First-principles data

- OH-terminated α-cristobalite SiO2(101) with 4.9 single Si-OH groups per nm², band of the Si-O stretch of OH bonded to Si and Zn (one mode per cell) at the reacting site before the step Zn-O-H* + Hf(NMe2)4 → Zn-O-Hf(NMe2)3* + HNMe2 (earlier: ZnMe2 binds at O-H and loses Me as CH4, then H2O replaces the grafted group's Me with OH, releasing CH4), 1.6 nm² surface cell: GGA-PBEsol (remark: not checked against measurements; rough, from few k-points) IIR per cell (in-plane, x + y) 170 km/mol